Calculated properties

Within r2SCAN, Cu12Si (space group Im-3, no. 204) is found to have a heat of formation of 0.05 eV atom⁻¹.